We ran rSCAN on Mn3PtNi2 [Pmma] and found that its net spin moment is 2.27 μB/atom. We ran MS1 on B2 MnPd [Pm-3m] (remark: not the ground state) and found that its net spin moment is 2.30 μB/atom. When Te2PtS6 [C2/m] is calculated with HSE06+D3, the theoretical band gap Eg is 1.38 eV. When TaHf8 [I4/mmm] is calculated with MACE-MPA-0 (machine-learned potential), the B0 is 120 GPa. We ran DFT (LDA) on PbIn2 [Fm-3m] (remark: doubtful) and found that its DOS within ~0.2 eV of EF is 0.259 states/eV per atom. When Ag7Cu2Co5 [P4/mmm] is calculated with DFT (LDA), the DOS within ~0.4 eV of EF is 1.050 states/eV per atom, the DOS spin polarization near EF is -72.57 % and the maximum spin magnetic moment on a single atom is 1.689 μB. When As2TeO6 [Aea2] is calculated with DFT-PBEsol, the median photon energy of the optical transitions is 6.527 eV. When Sn2AgNi3Sb [Cm] ((100)-plane biaxial strain: -3%) is calculated with r²SCAN+rVV10, the volume per atom is 16.7 Å^3/atom. We ran MACE-MPA-0 (machine-learned potential) on VWAl [P3m1] and found that its lowest optical phonon frequency at Γ (imaginary shown as negative) is 164.8 cm⁻¹. When rock-salt ZnO [Fm-3m] is calculated with WC, the theoretical band gap Eg is 0.89 eV. Experiment gives ZnO (wurtzite, P63mc) a band gap of 3.37 eV (bulk). When Rh2ScYbTe2 [P-4m2] ((001)-plane biaxial strain: -0.5%) is calculated with DFT-r2SCAN, the ε⊥ (normal to the (001) plane) is 0.430 %. When Rh4Zn3Sn [I4/mmm] is calculated with DFT-PBEsol, the ΔEf is -0.48 eV/atom. When Ni6NbSi [P4/mmm] is calculated with PET-OMat-S (machine-learned potential), the volume per atom is 11.6 Å^3/atom. We ran PBEsol+D3 on C2MgN2Se2 [P2_1/c] (under 3 GPa) and found that its theoretical minimum vertical band gap is 2.871 eV. When Ag4Au3 [I4/mmm] is calculated with DFT-HSE06, the ΔEf is -0.01 eV/atom. When SnMgCl6 [P312] is calculated with PBEsol+D3, the volume per atom is 22.4 Å^3/atom. When SrCs2ClI3 [Immm] (cell parameters taken from Cs2CaClI3) is calculated with DFT-r2SCAN, the average nearest-neighbor distance ⟨dNN⟩ is 3.219 Å and the ⟨d⟩ from the Sr site to its 2 NNs is 2.702 Å. When FeWP2 [P-6m2] is calculated with LAK (remark: doubtful: the average over energy may be far from the value at the Fermi level itself, and can even change the other way), the DOS within ~0.4 eV of EF is 0.568 states/eV per atom. When GaNbTaC [Pm] is calculated with DFT-r2SCAN, the cell parameter a is 5.377 Å, the lattice parameter b is 3.102 Å, the c-axis lattice parameter is 7.087 Å, the ρ_calc is 10.33 g/cm³, the average nearest-neighbor distance ⟨dNN⟩ is 2.334 Å and the lattice parameter β (conventional cell) is 104.6 deg. When CsKInBi [R3m] (at 1.5 GPa) is calculated with DFT-HSE06, the theoretical minimum vertical band gap is 1.068 eV and the reciprocal of the direction-averaged inverse hole effective mass is 0.582 m₀. When LuCo [Cmcm] is calculated with DFT-PBEsol (remark: doubtful: the average over energy may be far from the value at the Fermi level itself, and can even change the other way), the DOS within ~0.2 eV of EF is 0.899 states/eV per atom. When ZrNbSe2Te2 [P-3m1] is calculated with rev-vdW-DF2, the lowest optical phonon frequency at Γ (imaginary shown as negative) is 26.88 cm⁻¹. We ran DFT-PBEsol on LiTiRhPb [F-43m] (on the lattice of LiZrRhPb) and found that its Voigt–Reuss–Hill shear modulus is 32.66 GPa, its isotropic Young's modulus in the Voigt–Reuss–Hill (VRH) scheme is 87.20 GPa, its elastic constant C11 is 120.5 GPa, its elastic constant C12 is 71.82 GPa and its elastic constant C44 is 39.79 GPa. We ran DFT-HSE06 on palmierite-type Nb2Ba3O8 [R-3m] ((0001)-plane biaxial strain: +0.5%) and found that its theoretical band gap Eg is 6.14 eV. When LiBiSi2O6 [R3] is calculated with DFT-HSE06, the CBM effective mass is 0.31 m₀. When Ta2TiHfSi4 [Pmmm] is calculated with DFT-PBEsol, the B0 is 162 GPa. When NpCl3 [P6_3/m] (+0.5% axial strain in the [0001] direction) is calculated with DFT-PBEsol, the threshold energy for strong absorption (10 per micrometer) is 3.199 eV, the R(589 nm) is 16.32 %, the refractive index at 589 nm is 2.355, the imaginary refractive index (589 nm) is 0.030, the refractive index at 193 nm is 2.696 and the imaginary refractive index (193 nm) is 0.694. We ran DFT-r2SCAN on Al7Co2Nb2Ta [Cm] (-0.75% axial strain in the [010] direction) and found that its cell parameter a is 13.49 Å, its lattice parameter b is 5.365 Å, its c-axis lattice parameter is 4.906 Å, its ρ_calc is 6.311 g/cm³, its average nearest-neighbor distance ⟨dNN⟩ is 2.633 Å and its shortest Ta nearest-neighbour distance is 2.659 Å. When LiH2I [P2_1/m] ((001)-plane biaxial strain: +1.5%, cell clamped out of plane) is calculated with HSE06+BSE, the lowest bright exciton energy is 4.656 eV and the RI at 589 nm (incl. excitons) is 1.978. When Ti3Ni2Al [P4/mmm] is calculated with DFT-r2SCAN, the theoretical band gap Eg is 0.00 eV. We ran DFT-r2SCAN on Hf2S [P63/mmc] and found that its volume per atom is 19.4 Å^3/atom. When LaBaS2F [P4/nmm] is calculated with PET-MAD-S 1.6+D3(BJ) (machine-learned potential), the lowest optical phonon frequency at Γ (imaginary shown as negative) is 23.61 cm⁻¹.